Simulation summary

1. ZnAlAsS (space group R3m): phonons at Γ and the response to a field (r2SCAN+rVV10) static dielectric constant ε$_s$ (AMSET input) 9.7, effective polar phonon energy 40 meV